Formula & System & Method & Remark & Result \\
\hline
amorphous HfO2 with 6.7 OH per nm² & reaction C3H7O* + H2O → iPrOH + OH* at a full inhibitor layer of isopropanol (bound by iPrOH + OH* → C3H7O* + H2O; 5.0 per nm²), 1.19 nm² cell & r2SCAN+rVV10 & this method missed its lab check on layers' densities and losses; one patch of a glass that a learned potential made; other bonds change too; the product isn't quite the equation's & E(separated products) − E(separated reactants) 0.09 eV \\
bare (110) face of tungsten & MoCl5 adsorbed on a full inhibitor layer of CF3C2H4SH (bound by CF3C2H4SH → C3H4SF3* + ½ H2; 6.1 per nm²), 1.48 nm² cell & r2SCAN+rVV10 & not checked against measurements & molecular E_ads, negative for exothermic adsorption -0.39 eV \\